Computed values

Crystal; Space group; System; Theory; Remark; Surface energy [J/m2]
L12 Fe3Al; Pm-3m, #221; (111) facet, film thickness 10.4 Å; r²SCAN+rVV10; doubtful: it includes the strain energy of another functional's geometry; 2.5